Simulation summary

Ga2NP [P3m1], (11-20) surface, 5.3 Å film
functional: WC
ionization potential: 5.43 eV

ordered InP$_{0.5}$As$_{0.5}$ [#160], (11-20)-oriented surface, t$_{film}$ = 4.2 Å
functional: r²SCAN
remark: doubtful: it includes the strain energy of another functional's geometry
surface energy: 0.52 J/m²

BaZrO$_3$ [#140]
functional: LDA
calculated band gap: 3.08 eV
measured: BaZrO3 (cubic perovskite, Pm-3m): band gap = 5.3 eV

cubic antiperovskite Ca$_3$GeO
functional: MACE-MPA-0 (machine-learned potential)
shear modulus (Hill average): 46.26 GPa
Young's modulus (Hill average): 110.8 GPa
elastic constant C11: 114.8 GPa
elastic constant C12: 34.36 GPa
elastic constant C44: 50.79 GPa
Poisson's ratio (Hill average): 0.198

C16 Zr$_2$Fe, Al substituting for Fe ($\mathrm{Al_{Fe}}$), 1 of 8 replaced
functional: r²SCAN
density of states within about 0.4 eV of the Fermi level: 0.966 states/eV per atom

ordered Mg$_{1.5}$Zn$_{0.5}$In [#189], (010)-oriented surface, t$_{film}$ = 19.9 Å
functional: r²SCAN
work function: 3.65 eV

zinc-blende GaBi [F-43m], neutral Bi vacancy, 32-atom cell
functional: PBEsol
density of states within about 0.4 eV of the Fermi level: 0.387 states/eV per atom

MgCuP [#62], Pb substituting for Cu ($\mathrm{Pb_{Cu}}$), 1 of 8 replaced
functional: PET-OMat-S (machine-learned potential)
substitution energy: 3.19 eV

GaBP$_2$ [#160]
functional: LDA
remark: without LO-TO splitting
top optical phonon: 730 cm⁻¹

rutile MoO$_2$ [#136]
functional: PBE
density of states within about 0.2 eV of the Fermi level: 0.414 states/eV per atom
spin polarisation near the Fermi level: 34.69 %
largest spin moment on one atom: 1.568 μB

orthorhombic TiNiSi, (001)-oriented surface, t$_{film}$ = 7.0 Å
functional: PBE
density of states within about 0.2 eV of the Fermi level: 1.038 states/eV per atom

ZnS [P42/mnm], (001) surface, 15.2 Å film
functional: PBE+D3(BJ)
remark: doubtful: it includes the strain energy of another functional's geometry
surface energy: 0.69 J/m²